Relaxed structures from a DFT study of randomly placed Co atoms on Si sites in CoSi (P213); 3.1 per 100 lattice sites, or 6% of the Si sites, begun with parallel moments

They can include metastable forms, forms that only their symmetry keeps from distorting, and reference structures, such as a clean host or a free molecule. Many lattices were held, and may come from another functional. Learned potentials proposed many of the starting structures, and made any amorphous part.

A periodic cell (102 Co and 90 Si atoms, net moment 6.5 μB), relaxed in PBEsol with the lattice free:
192
Lattice="0.0292 -8.7912 -8.788 -0.0157 -8.7667 8.7636 -13.1654 0.0101 0.0336" pbc="T T T"
Co -5.799 -8.161 -7.265
Si -10.23 -8.097 -7.269
Si -1.447 -8.054 -7.301
Co -11.558 -9.411 -6.001
Co -2.775 -9.423 -5.971
Si -3.643 -11.688 -5.865
Co -7.275 -9.485 -5.877
Si -12.434 -7.296 -5.871
Si -8.01 -7.322 -5.925
Si -3.704 -7.244 -5.9
Si -12.417 -11.624 -5.825
Si -5.094 -9.428 -5.159
Co -10.24 -11.693 -5.092
Si -0.593 -9.492 -5.076
Co -1.485 -7.265 -5.117
Si -9.451 -5.095 -5.068
Co -5.922 -11.628 -5.009
Co -1.517 -11.615 -5.026
Si -9.497 -9.525 -5.031
Co -10.308 -7.235 -5.023
Co -5.952 -7.215 -4.965
Si -5.041 -5.099 -4.975
Co -3.781 -8.2 -3.789
Co -12.527 -12.588 -3.75
Co -8.105 -12.555 -3.736
Co -3.732 -12.541 -3.744
Co -11.613 -10.307 -3.722
Si -7.245 -10.301 -3.69
Si -2.864 -10.282 -3.722
Co -8.15 -8.157 -3.74
Co -12.541 -8.083 -3.699
Si -11.651 -5.895 -3.701
Si -7.304 -5.908 -3.685
Co -2.868 -5.948 -3.658
Co -8.155 -3.754 -3.739
Si -5.862 -12.481 -2.869
Si -1.467 -12.468 -2.881
Si -10.296 -12.42 -2.914
Si -10.318 -8.169 -2.905
Si -5.893 -8.097 -2.864
Si -1.571 -7.978 -2.94
Si -1.567 -3.782 -2.906
Si -10.295 -3.71 -2.884
Si -5.921 -3.688 -2.859
Co -4.986 -14.73 -2.831
Co -0.602 -14.707 -2.823
Co -9.342 -10.353 -2.781
Co -5.002 -10.323 -2.838
Co -0.682 -10.264 -2.841
Co -9.439 -5.976 -2.824
Co -5.112 -5.91 -2.798
Co -0.582 -5.917 -2.812
Co -11.573 -13.776 -1.559
Co -7.164 -13.812 -1.55
Co -2.827 -13.776 -1.615
Si -12.432 -11.603 -1.586
Co -2.826 -9.383 -1.574
Si -3.681 -7.214 -1.582
Si -8.058 -11.688 -1.489
Si -3.685 -11.636 -1.515
Co -11.631 -9.387 -1.491
Co -7.211 -9.416 -1.547
Si -12.48 -7.257 -1.481
Si -8.105 -7.286 -1.497
Co -11.615 -5.009 -1.544
Co -7.25 -5.033 -1.539
Co -2.903 -4.967 -1.477
Si -12.493 -2.888 -1.486
Si -8.107 -2.878 -1.486
Si -3.664 -16.038 -1.442
Si -3.765 -2.781 -1.428
Co -1.463 -16.05 -0.719
Co -10.299 -15.991 -0.651
Co -5.919 -15.935 -0.671
Si -4.982 -13.864 -0.665
Si -9.425 -13.848 -0.696
Co -1.528 -11.576 -0.701
Si -9.46 -9.457 -0.671
Si -5.053 -9.451 -0.693
Si -0.696 -9.43 -0.712
Co -1.567 -7.181 -0.652
Si -9.474 -5.088 -0.678
Si -5.109 -5.069 -0.657
Si -0.708 -5.045 -0.688
Si -9.454 -0.702 -0.679
Si -0.785 -13.828 -0.599
Co -10.312 -11.6 -0.636
Co -5.92 -11.59 -0.631
Co -10.341 -7.226 -0.62
Co -5.951 -7.221 -0.636
Co -5.987 -2.865 -0.624
Co -10.338 -2.844 -0.628
Co -1.574 -2.823 -0.624
Co -5.057 -0.611 -0.55
Co -12.482 -16.924 0.624
Co -8.147 -16.901 0.604
Co -12.474 -12.495 0.584
Co -3.789 -12.465 0.648
Co -3.736 -8.131 0.613
Co -8.133 -3.764 0.634
Co -3.608 -16.811 0.677
Si -11.606 -14.65 0.662
Si -7.207 -14.722 0.739
Co -2.747 -14.593 0.701
Co -8.113 -12.549 0.655
Si -11.657 -10.272 0.694
Si -7.265 -10.285 0.693
Si -2.836 -10.315 0.708
Co -12.53 -8.113 0.661
Co -8.134 -8.142 0.655
Si -11.662 -5.881 0.704
Si -7.277 -5.907 0.702
Si -2.895 -5.884 0.695
Co -12.533 -3.735 0.672
Co -3.765 -3.747 0.661
Si -11.648 -1.513 0.692
Si -2.938 -1.458 0.658
Si -7.13 -1.37 0.695
Co -0.504 -14.75 1.544
Co -1.56 -12.572 1.503
Si -10.272 -12.476 1.501
Si -5.902 -12.45 1.526
Co -0.633 -10.286 1.511
Si -10.285 -8.088 1.523
Si -5.884 -8.091 1.512
Si -1.514 -8.076 1.491
Co -0.641 -5.936 1.544
Si -10.268 -3.705 1.51
Si -5.92 -3.724 1.524
Si -1.512 -3.685 1.516
Co -9.376 -1.558 1.537
Co -0.628 -1.563 1.547
Co -9.385 -14.72 1.562
Co -5.017 -14.616 1.555
Co -9.41 -10.332 1.563
Co -5.018 -10.313 1.563
Co -9.415 -5.954 1.567
Co -5.033 -5.952 1.574
Co -4.985 -1.667 1.638
Co -11.603 -13.794 2.824
Si -12.574 -11.711 2.826
Co -11.626 -9.411 2.833
Co -7.221 -9.416 2.836
Co -2.833 -9.396 2.833
Co -11.612 -5.023 2.842
Co -2.831 -5.031 2.844
Co -7.199 -13.795 2.858
Co -2.948 -13.826 2.921
Si -8.096 -11.66 2.889
Si -3.666 -11.657 2.858
Si -12.479 -7.26 2.897
Si -8.085 -7.275 2.9
Si -3.704 -7.269 2.888
Co -7.217 -5.047 2.854
Si -8.081 -2.9 2.881
Si -0.787 -13.844 3.661
Co -10.374 -11.614 3.735
Si -9.483 -9.468 3.703
Si -5.078 -9.455 3.713
Si -0.689 -9.464 3.68
Co -1.552 -7.213 3.743
Si -9.455 -5.085 3.71
Si -5.077 -5.086 3.718
Si -0.69 -5.078 3.681
Co -5.946 -11.594 3.759
Co -1.582 -11.587 3.773
Co -10.336 -7.218 3.76
Co -5.942 -7.233 3.786
Co -12.56 -12.529 5.012
Co -12.533 -8.126 5.038
Co -8.154 -8.135 5.036
Co -3.746 -8.123 5.038
Co -3.789 -12.446 5.079
Si -11.691 -10.289 5.062
Si -7.292 -10.275 5.072
Si -2.908 -10.271 5.083
Si -11.659 -5.894 5.098
Si -7.265 -5.903 5.103
Si -2.874 -5.896 5.082
Co -0.659 -10.369 5.92
Co -9.441 -10.336 5.928
Co -5.077 -10.317 5.927
Si -10.291 -8.082 5.901
Si -1.494 -8.077 5.879
Si -5.855 -8.112 5.976
Co -9.427 -5.928 5.958
Co -11.614 -9.416 7.213
Co -7.279 -9.417 7.203
Co -2.807 -9.381 7.2
Si -12.471 -7.252 7.28
Si -8.091 -7.249 7.264
Si -0.679 -9.468 8.061

A periodic cell (102 Co and 90 Si atoms, net moment 18.9 μB), relaxed in PBEsol with the lattice free:
192
Lattice="0.0258 -8.7854 -8.7815 -0.0139 -8.7659 8.7621 -13.1661 0.0089 0.0298" pbc="T T T"
Co -5.825 -8.167 -7.275
Si -10.243 -8.085 -7.258
Si -1.456 -8.059 -7.288
Co -11.567 -9.402 -5.988
Co -2.781 -9.426 -5.96
Si -3.652 -11.679 -5.868
Co -7.286 -9.472 -5.87
Si -12.436 -7.287 -5.857
Si -8.018 -7.31 -5.923
Si -3.708 -7.257 -5.897
Si -12.425 -11.62 -5.818
Si -5.1 -9.42 -5.151
Co -10.249 -11.68 -5.083
Si -0.597 -9.491 -5.06
Co -1.488 -7.266 -5.094
Si -9.448 -5.083 -5.058
Co -5.929 -11.617 -5.013
Co -1.526 -11.611 -5.018
Si -9.506 -9.512 -5.021
Co -10.307 -7.222 -5.014
Co -5.957 -7.21 -4.974
Si -5.056 -5.092 -4.985
Co -3.774 -8.186 -3.78
Co -12.54 -12.58 -3.741
Co -8.117 -12.543 -3.733
Co -3.742 -12.537 -3.744
Co -11.624 -10.308 -3.711
Si -7.254 -10.291 -3.688
Si -2.874 -10.28 -3.715
Co -12.536 -8.079 -3.691
Co -8.151 -8.143 -3.737
Si -11.647 -5.887 -3.689
Si -7.293 -5.9 -3.682
Co -2.853 -5.931 -3.697
Si -5.876 -12.474 -2.872
Si -1.483 -12.468 -2.875
Si -10.309 -12.407 -2.905
Si -10.316 -8.153 -2.896
Si -5.893 -8.091 -2.866
Si -1.548 -8.009 -2.921
Si -1.551 -3.757 -2.898
Si -10.285 -3.702 -2.874
Si -5.908 -3.687 -2.865
Co -9.41 -14.704 -2.825
Co -0.615 -14.7 -2.814
Co -9.35 -10.34 -2.776
Co -5.014 -10.319 -2.839
Co -0.688 -10.273 -2.83
Co -9.428 -5.966 -2.818
Co -5.084 -5.921 -2.795
Co -0.59 -5.923 -2.81
Co -7.185 -13.802 -1.553
Co -2.839 -13.783 -1.602
Si -12.442 -11.6 -1.57
Co -2.827 -9.388 -1.566
Si -3.674 -7.223 -1.561
Si -12.451 -16.031 -1.499
Co -11.586 -13.769 -1.548
Si -8.071 -11.677 -1.487
Si -3.695 -11.633 -1.519
Co -11.628 -9.382 -1.488
Co -7.213 -9.407 -1.547
Si -12.475 -7.251 -1.473
Si -8.098 -7.276 -1.494
Co -11.604 -5.006 -1.534
Co -7.24 -5.022 -1.542
Co -2.882 -4.97 -1.495
Si -12.484 -2.883 -1.483
Si -8.098 -2.871 -1.485
Si -3.687 -16.058 -1.449
Si -3.753 -2.791 -1.442
Co -1.479 -16.037 -0.71
Co -5.942 -15.935 -0.671
Si -5.014 -13.858 -0.674
Si -9.44 -13.837 -0.688
Co -1.539 -11.578 -0.697
Si -5.057 -9.451 -0.691
Si -9.461 -9.447 -0.667
Si -0.694 -9.436 -0.698
Si -9.463 -5.077 -0.673
Si -5.096 -5.066 -0.665
Si -0.697 -5.051 -0.683
Si -9.459 -0.697 -0.674
Si -0.669 -0.701 -0.696
Co -10.311 -15.978 -0.64
Si -0.776 -13.822 -0.592
Co -10.318 -11.591 -0.63
Co -5.935 -11.585 -0.634
Co -10.335 -7.215 -0.616
Co -5.947 -7.216 -0.633
Co -1.557 -7.191 -0.642
Co -5.973 -2.86 -0.632
Co -10.333 -2.836 -0.622
Co -1.567 -2.822 -0.624
Co -5.065 -0.603 -0.557
Co -12.494 -16.919 0.626
Co -8.161 -16.89 0.61
Co -12.473 -12.485 0.597
Co -3.802 -12.471 0.631
Co -3.734 -8.135 0.62
Co -8.128 -3.748 0.637
Co -3.615 -16.809 0.686
Si -7.226 -14.711 0.733
Si -11.62 -14.643 0.677
Co -2.771 -14.602 0.696
Co -8.123 -12.537 0.656
Si -11.656 -10.266 0.702
Si -7.268 -10.275 0.693
Si -2.838 -10.32 0.709
Co -12.524 -8.112 0.665
Co -8.134 -8.13 0.656
Si -11.657 -5.877 0.709
Si -7.273 -5.896 0.697
Si -2.889 -5.886 0.691
Co -12.531 -3.732 0.672
Co -3.761 -3.746 0.657
Si -11.652 -1.51 0.698
Si -2.937 -1.462 0.652
Si -7.139 -1.37 0.691
Co -1.554 -12.564 1.506
Si -10.277 -12.463 1.51
Si -5.906 -12.446 1.519
Co -0.63 -10.287 1.522
Si -10.282 -8.079 1.526
Si -5.884 -8.084 1.511
Si -1.507 -8.079 1.493
Co -0.637 -5.936 1.548
Si -10.267 -3.699 1.513
Si -5.914 -3.716 1.517
Si -1.51 -3.686 1.515
Co -9.382 -1.551 1.542
Co -0.51 -14.764 1.561
Co -9.394 -14.707 1.569
Co -5.027 -14.637 1.558
Co -9.409 -10.321 1.567
Co -5.021 -10.31 1.562
Co -9.411 -5.943 1.568
Co -5.029 -5.946 1.566
Co -4.986 -1.653 1.629
Co -0.633 -1.565 1.553
Co -11.597 -13.785 2.837
Si -12.56 -11.696 2.84
Si -3.656 -11.647 2.848
Co -11.619 -9.403 2.84
Co -7.219 -9.407 2.835
Co -2.825 -9.394 2.831
Co -11.613 -5.018 2.844
Co -7.219 -5.037 2.848
Co -2.834 -5.03 2.837
Co -7.202 -13.786 2.851
Co -2.953 -13.817 2.902
Si -8.093 -11.649 2.89
Si -12.477 -7.255 2.9
Si -8.084 -7.266 2.897
Si -3.703 -7.268 2.882
Si -8.085 -2.89 2.882
Si -0.761 -13.835 3.654
Co -10.362 -11.603 3.746
Si -9.477 -9.458 3.705
Si -5.073 -9.451 3.705
Si -0.681 -9.457 3.685
Co -1.552 -7.21 3.744
Si -9.459 -5.077 3.71
Si -5.081 -5.081 3.71
Si -0.694 -5.077 3.682
Co -5.944 -11.586 3.752
Co -1.572 -11.579 3.775
Co -10.335 -7.209 3.764
Co -5.943 -7.226 3.781
Co -12.551 -12.522 5.022
Co -8.158 -12.511 5.025
Co -12.53 -8.12 5.04
Co -8.153 -8.128 5.035
Co -3.748 -8.125 5.029
Co -3.786 -12.452 5.054
Si -11.68 -10.28 5.069
Si -7.284 -10.267 5.072
Si -2.9 -10.268 5.076
Si -11.665 -5.889 5.1
Si -7.273 -5.898 5.097
Si -2.883 -5.897 5.076
Co -0.647 -10.356 5.924
Co -9.432 -10.325 5.933
Co -5.066 -10.314 5.92
Si -10.292 -8.075 5.904
Si -1.496 -8.075 5.878
Si -5.861 -8.114 5.963
Co -5.023 -5.943 5.951
Co -11.614 -9.406 7.219
Co -7.282 -9.407 7.203
Co -2.805 -9.386 7.195
Si -8.106 -7.244 7.261

A periodic cell (102 Co and 90 Si atoms, net moment 13.5 μB), relaxed in PBEsol with the lattice free:
192
Lattice="4.3742 -8.7654 4.3941 13.1684 4.3984 -0.0147 -0.0044 4.3673 13.1558" pbc="T T T"
Co 5.022 0.637 0.624
Si 10.275 2.887 0.686
Si 2.876 0.69 1.498
Si 11.67 0.73 1.493
Co 8.143 2.821 1.543
Co 3.724 -1.534 1.565
Si 7.299 0.644 1.556
Co 12.52 2.872 1.578
Co 5.903 -0.667 2.815
Co 10.394 -0.607 2.786
Co 14.704 -0.603 2.817
Co 10.325 3.766 2.81
Si 5.044 -2.868 2.862
Si 9.433 -2.798 2.878
Co 1.553 -0.61 2.854
Si 5.094 1.499 2.86
Si 9.434 1.467 2.908
Si 13.845 1.554 2.891
Co 7.219 -2.869 3.62
Si 3.667 -5.079 3.693
Si 8.045 -5.03 3.745
Co 11.598 -2.802 3.729
Co 15.965 -2.809 3.744
Co 8.136 -0.67 3.726
Si 12.487 -0.659 3.69
Co 2.889 1.566 3.68
Co 7.209 1.607 3.732
Co 11.604 1.588 3.747
Si 8.074 3.695 3.664
Co 2.808 -2.805 3.761
Si 3.693 -0.652 3.772
Si 12.432 3.744 3.769
Co 5.001 -8.101 5.04
Co 4.958 -3.758 4.964
Co 9.45 -3.703 4.991
Co 13.779 -3.732 5.011
Si 6.022 -1.555 5.039
Si 10.243 -1.437 5.02
Co 5.126 0.647 4.995
Co 0.59 0.668 5.022
Co 13.809 0.665 5.015
Si 10.275 -5.88 5.054
Si 5.924 -5.815 5.109
Si 14.658 -1.481 5.066
Si 1.574 -1.407 5.123
Co 9.505 0.746 5.082
Si 5.909 2.9 5.064
Si 10.346 2.986 5.128
Co 2.884 0.601 5.848
Si 7.322 0.671 5.822
Co 8.16 -5.969 5.934
Co 3.729 -5.938 5.945
Si 2.863 -3.704 5.902
Co 7.218 -3.694 5.886
Si 11.64 -3.667 5.871
Si 16.025 -3.672 5.893
Co 3.841 -1.638 5.927
Co 12.517 -1.532 5.92
Si 11.674 0.706 5.904
Co 8.15 2.849 5.942
Co 12.565 2.802 5.939
Co 3.775 2.88 5.885
Co 8.184 -1.506 5.982
Co 11.519 5.088 5.978
Co 10.33 -5.011 7.184
Si 5.171 -2.93 7.219
Si 9.417 -2.902 7.225
Si 13.84 -2.849 7.239
Co 5.98 -0.641 7.185
Co 10.338 -0.626 7.214
Co 14.728 -0.641 7.222
Si 5.029 1.462 7.181
Co 5.931 3.755 7.2
Si 5.058 -7.258 7.283
Co 5.89 -5.103 7.295
Co 1.501 -0.718 7.297
Si 0.719 1.453 7.252
Si 9.46 1.509 7.295
Si 13.86 1.497 7.296
Co 10.277 3.643 7.356
Si 8.063 -5.008 8
Si 3.7 -0.681 7.982
Si 12.448 3.72 8.02
Si 3.694 -5.087 8.107
Co 2.862 -2.85 8.14
Co 11.572 -2.825 8.113
Co 15.999 -2.8 8.11
Si 8.092 -0.659 8.094
Si 12.48 -0.694 8.081
Co 2.87 1.485 8.061
Co 7.19 1.565 8.103
Si 3.638 3.653 8.11
Si 8.091 3.748 8.074
Co 7.219 -2.787 8.188
Co 11.633 1.539 8.159
Co 11.665 5.938 8.184
Co 13.716 -3.759 9.307
Co 5.031 -3.769 9.412
Co 9.415 -3.749 9.399
Si 5.861 -1.505 9.448
Si 10.263 -1.502 9.447
Co 5.013 0.622 9.376
Co 9.401 0.635 9.425
Co 13.831 0.59 9.424
Co 1.517 2.832 9.422
Si 5.893 2.874 9.433
Co 13.768 4.968 9.409
Si 5.943 -5.977 9.498
Si 10.281 2.839 9.499
Si 14.668 2.847 9.453
Co 9.434 4.999 9.458
Si 14.684 -1.641 9.608
Si 2.832 0.739 10.228
Si 7.277 -3.697 10.279
Si 11.688 -3.664 10.319
Co 3.734 -1.551 10.31
Co 8.132 -1.553 10.327
Co 12.451 -1.509 10.264
Co 16.939 -1.535 10.337
Si 7.247 0.685 10.256
Si 11.661 0.672 10.282
Si 16.068 0.682 10.272
Co 3.796 2.815 10.339
Co 8.118 2.822 10.332
Co 12.537 2.815 10.338
Si 7.258 5.055 10.278
Si 11.656 5.061 10.301
Co 12.467 7.233 10.342
Co 5.941 -4.998 11.56
Co 13.869 -2.918 11.578
Co 5.926 -0.645 11.589
Co 10.321 -0.647 11.611
Co 14.793 -0.603 11.639
Si 5.059 1.481 11.637
Si 13.857 1.493 11.649
Co 5.926 3.745 11.59
Co 10.329 3.729 11.61
Co 14.719 3.761 11.575
Si 13.875 5.94 11.583
Si 5.05 -2.875 11.652
Si 9.432 -2.886 11.654
Si 9.453 1.489 11.651
Co 1.507 3.762 11.654
Si 9.455 5.88 11.656
Si 12.528 -0.782 12.432
Si 3.678 -0.683 12.449
Co 7.194 -2.831 12.519
Si 8.07 -0.7 12.469
Si 16.96 -0.722 12.53
Co 7.192 1.531 12.501
Co 11.612 1.541 12.513
Co 2.819 1.564 12.514
Co 15.99 1.572 12.524
Si 3.678 3.701 12.466
Si 8.07 3.682 12.463
Si 12.479 3.701 12.462
Co 7.209 5.914 12.529
Co 11.602 5.948 12.513
Si 12.45 8.094 12.475
Co 11.542 -2.835 12.551
Co 9.373 -3.763 13.788
Co 4.987 -3.681 13.834
Si 5.865 -1.512 13.845
Si 14.621 -1.547 13.799
Co 4.991 0.624 13.78
Co 9.397 0.634 13.783
Co 13.774 0.625 13.784
Si 5.864 2.863 13.826
Si 10.279 2.864 13.828
Si 14.653 2.898 13.825
Co 9.413 5.005 13.784
Co 13.793 5.051 13.765
Si 10.248 -1.503 13.856
Si 1.484 2.884 13.857
Si 7.197 -3.769 14.638
Si 7.246 0.653 14.628
Si 11.637 0.674 14.646
Co 8.098 2.802 14.636
Co 3.71 -1.554 14.71
Co 8.1 -1.581 14.724
Co 12.5 -1.576 14.717
Si 2.851 0.693 14.658
Si 16.011 0.689 14.654
Co 12.525 2.824 14.698
Si 9.428 -2.881 16.041
Co 5.906 -0.644 15.978
Co 10.305 -0.623 15.987
Co 14.686 -0.645 15.979
Si 13.83 1.501 16.024
Si 5.041 -2.864 16.061
Si 12.447 -0.696 16.85
Co 7.183 -2.829 16.915

A periodic cell (102 Co and 90 Si atoms, net moment 21.9 μB), relaxed in PBEsol with the lattice free:
192
Lattice="4.3773 -8.7705 4.3946 13.1695 4.3993 -0.0099 -0.0017 4.3745 13.1635" pbc="T T T"
Co 5.029 0.636 0.632
Si 10.279 2.884 0.687
Si 2.88 0.687 1.506
Si 11.671 0.725 1.496
Co 8.147 2.819 1.547
Co 3.732 -1.541 1.563
Si 7.302 0.642 1.566
Co 12.523 2.863 1.576
Co 5.902 -0.667 2.824
Co 1.55 -0.618 2.849
Co 10.39 -0.612 2.795
Co 14.711 -0.611 2.826
Co 10.328 3.762 2.807
Si 5.048 -2.872 2.871
Si 9.433 -2.802 2.892
Si 5.088 1.499 2.872
Si 9.433 1.466 2.913
Si 13.846 1.544 2.89
Co 7.218 -2.871 3.638
Si 3.676 -5.082 3.698
Co 11.6 -2.809 3.74
Co 15.975 -2.815 3.748
Co 8.129 -0.673 3.736
Si 12.486 -0.667 3.698
Co 2.872 1.578 3.697
Co 7.205 1.609 3.745
Si 8.074 3.698 3.67
Si 8.056 -5.035 3.751
Co 2.81 -2.812 3.762
Si 3.683 -0.654 3.759
Co 11.605 1.583 3.752
Si 12.431 3.747 3.759
Co 5.012 -8.11 5.037
Co 4.968 -3.756 4.982
Co 9.456 -3.712 5.003
Co 13.786 -3.74 5.018
Si 10.238 -1.447 5.028
Co 5.098 0.64 4.998
Co 0.603 0.659 5.022
Co 13.807 0.658 5.02
Si 10.286 -5.888 5.065
Si 5.93 -5.822 5.113
Si 6.008 -1.548 5.052
Si 14.664 -1.488 5.072
Si 1.548 -1.44 5.111
Co 9.496 0.737 5.088
Si 5.906 2.903 5.076
Si 10.335 2.974 5.119
Si 7.312 0.671 5.831
Co 8.168 -5.973 5.94
Co 3.735 -5.937 5.942
Si 2.865 -3.704 5.904
Co 7.225 -3.702 5.9
Si 11.645 -3.676 5.882
Si 16.037 -3.678 5.895
Co 3.82 -1.618 5.939
Co 12.515 -1.536 5.924
Co 2.867 0.631 5.892
Si 11.668 0.701 5.906
Co 8.148 2.849 5.947
Co 3.778 2.88 5.91
Co 8.175 -1.512 5.989
Co 12.558 2.799 5.95
Co 11.532 5.081 5.966
Co 10.33 -5.016 7.196
Si 5.16 -2.919 7.226
Si 9.415 -2.905 7.237
Si 13.839 -2.856 7.243
Co 5.974 -0.634 7.199
Co 10.331 -0.626 7.219
Co 14.724 -0.639 7.225
Si 5.043 1.477 7.201
Co 5.942 3.766 7.213
Si 5.058 -7.263 7.28
Co 5.881 -5.094 7.297
Co 1.505 -0.71 7.285
Si 0.706 1.473 7.263
Si 9.457 1.512 7.294
Si 13.858 1.496 7.298
Co 10.282 3.651 7.344
Si 8.058 -5.009 8.013
Si 3.697 -0.679 8.013
Si 12.444 3.735 8.025
Si 3.689 -5.085 8.109
Co 2.852 -2.841 8.141
Co 11.569 -2.821 8.118
Co 15.993 -2.797 8.1
Si 8.09 -0.657 8.102
Si 12.476 -0.692 8.085
Co 2.872 1.504 8.085
Co 7.196 1.571 8.115
Si 3.644 3.671 8.12
Si 8.102 3.758 8.076
Co 7.215 -2.785 8.195
Co 11.627 1.549 8.158
Co 11.667 5.958 8.2
Co 13.717 -3.764 9.31
Co 5.026 -3.756 9.416
Co 9.414 -3.748 9.409
Co 5.015 0.632 9.389
Co 9.404 0.642 9.429
Co 13.826 0.601 9.426
Co 1.516 2.847 9.428
Si 5.9 2.886 9.444
Co 13.778 4.969 9.412
Si 5.932 -5.953 9.495
Si 5.864 -1.497 9.461
Si 10.266 -1.497 9.451
Si 10.284 2.856 9.495
Si 14.667 2.857 9.46
Co 9.441 5.009 9.463
Si 14.69 -1.626 9.598
Si 7.28 -3.69 10.288
Si 11.697 -3.66 10.324
Co 3.735 -1.545 10.324
Co 8.137 -1.546 10.337
Co 12.461 -1.503 10.27
Co 16.95 -1.514 10.346
Si 2.839 0.74 10.252
Si 7.253 0.695 10.268
Si 11.66 0.683 10.282
Si 16.066 0.693 10.276
Co 8.126 2.832 10.339
Co 12.535 2.826 10.344
Si 7.268 5.067 10.286
Si 11.664 5.075 10.305
Co 3.802 2.82 10.351
Co 12.482 7.246 10.35
Co 5.942 -4.984 11.563
Co 13.884 -2.889 11.592
Co 5.935 -0.635 11.602
Co 10.327 -0.637 11.615
Co 14.788 -0.591 11.639
Co 10.337 3.738 11.616
Co 5.937 3.753 11.603
Co 14.724 3.765 11.591
Si 13.883 5.944 11.592
Si 5.058 -2.865 11.66
Si 9.445 -2.881 11.663
Si 5.069 1.491 11.655
Si 9.459 1.499 11.658
Si 13.857 1.506 11.657
Co 1.524 3.766 11.659
Si 9.464 5.891 11.662
Si 12.525 -0.76 12.439
Co 7.206 -2.823 12.529
Si 3.686 -0.679 12.466
Si 8.081 -0.693 12.482
Si 16.957 -0.702 12.532
Co 7.204 1.542 12.516
Co 2.829 1.565 12.53
Co 11.615 1.55 12.521
Co 15.993 1.58 12.535
Si 3.689 3.705 12.479
Si 8.081 3.693 12.475
Si 12.481 3.709 12.473
Co 7.22 5.923 12.542
Co 11.611 5.955 12.522
Si 12.462 8.099 12.483
Co 11.555 -2.822 12.557
Co 9.388 -3.756 13.798
Co 5 -3.677 13.839
Si 14.627 -1.536 13.807
Co 5.004 0.628 13.796
Co 9.406 0.64 13.796
Co 13.782 0.634 13.792
Si 5.877 2.87 13.845
Si 10.285 2.872 13.841
Si 14.66 2.9 13.842
Co 9.418 5.011 13.795
Co 13.8 5.049 13.779
Si 5.88 -1.506 13.859
Si 10.26 -1.495 13.866
Si 1.491 2.884 13.865
Si 7.213 -3.762 14.649
Si 7.258 0.663 14.647
Co 3.723 -1.552 14.723
Co 8.116 -1.575 14.74
Co 12.507 -1.566 14.727
Si 2.862 0.692 14.672
Si 11.645 0.683 14.661
Si 16.024 0.692 14.665
Co 8.108 2.809 14.655
Co 12.529 2.828 14.714
Co 5.919 -0.639 15.991
Co 10.316 -0.618 16.001
Co 14.697 -0.641 15.988
Si 13.839 1.503 16.039
Si 5.057 -2.864 16.069
Si 9.444 -2.877 16.055
Co 7.198 -2.827 16.928
Si 12.459 -0.693 16.863
